DFT results

| compound | space group | system | functional | result | observed |
|---|---|---|---|---|---|
| RuBaSbO6 | P312 | - | HSE06+BSE | binding energy of the lowest Q = 0 exciton 0.951 eV | - |
| Ac2ZnO4 | I4/mmm | - | HSE06+BSE | binding energy of the lowest Q = 0 exciton 0.364 eV; n_BSE(589 nm) 2.102 | - |
| H4Hg2N2BrCl | Pmm2 | - | HSE06+BSE | binding energy of the lowest Q = 0 exciton 0.471 eV; n_BSE(589 nm) 2.109 | - |
| ramsdellite TiO2 | Pnma | +1% biaxial strain in the (100) plane | G0W0+BSE | binding energy of the lowest Q = 0 exciton 0.547 eV; lowest dipole-allowed exciton energy 3.628 eV; n_BSE(589 nm) 2.495 | unstrained TiO2 (phase not stated): refractive index = 2.71 (polymorph); unstrained TiO2 (rutile, P42/mnm): exciton binding energy = 4 meV (1.6 K, approximate, 1s exciton peak below main edge, wavelength-modulated optical absorption) |
| Ge2H12B2N2 | P21/c | - | HSE06+BSE | binding energy of the lowest Q = 0 exciton 0.905 eV; n_BSE(589 nm) 1.937 | - |
| MgBaF4 | Cmcm | +1% uniaxial strain along [010] | HSE06+BSE | binding energy of the lowest Q = 0 exciton 1.423 eV; lowest dipole-allowed exciton energy 7.888 eV; n_BSE(589 nm) 1.538 | unstrained MgBaF4 (Cmc21): refractive index = 1.4492 (single crystal, at 587.725 nm, least principal value, 295 K) |
| C6H16B2Cl4N2 | P-1 | +1.5% biaxial strain in the (001) plane | HSE06+BSE | binding energy of the lowest Q = 0 exciton 1.730 eV; lowest dipole-allowed exciton energy 6.150 eV; n_BSE(589 nm) 1.703 | - |
| TlRb2PO4 | Imm2 | - | G0W0+BSE | binding energy of the lowest Q = 0 exciton 1.095 eV; lowest dipole-allowed exciton energy 4.759 eV; photon energy at which the absorption coefficient reaches 10 μm⁻¹ 4.637 eV; reflectivity at 589 nm 8.813 %; n(589 nm) 1.844 | - |
| K3SF | Pm-3m | - | G0W0+BSE | binding energy of the lowest Q = 0 exciton 0.689 eV; lowest dipole-allowed exciton energy 3.926 eV; photon energy at which the absorption coefficient reaches 10 μm⁻¹ 3.750 eV; reflectivity at 589 nm 8.832 %; n(589 nm) 1.846 | - |
| SiH4 | I-43m | - | HSE06+BSE | binding energy of the lowest Q = 0 exciton 1.995 eV; lowest dipole-allowed exciton energy 6.359 eV; photon energy at which the absorption coefficient reaches 10 μm⁻¹ 6.093 eV; reflectivity at 589 nm 7.058 %; n(589 nm) 1.724 | - |
| Na2CsAsO4 | I-42m | - | HSE06+BSE | binding energy of the lowest Q = 0 exciton 1.105 eV; lowest dipole-allowed exciton energy 4.071 eV; n_BSE(589 nm) 1.765 | - |
| C4H11NO2Se | Pmn21 | - | G0W0+BSE | binding energy of the lowest Q = 0 exciton 1.823 eV; lowest dipole-allowed exciton energy 5.939 eV; n_BSE(589 nm) 1.608 | - |